Computed values

H-terminated Si(100)-(2×1) with 6.8 H per nm² replaced by F, one impact of a neutral 25 eV Ar atom, incident along the surface normal, aim point 0.1 Å from the topmost Si, trajectory 0.59 Å from F (1.5 Å above the top) and 0.10 Å from a top Si, T = 0 K, depth measured down from the topmost host atom (negative above) / r2SCAN molecular dynamics (remark: one trajectory, not a mean) / kinetic energy of the target slab 285.9 fs into the simulation: 8.73 eV / kinetic energy of the target slab 369.9 fs into the simulation: 6.62 eV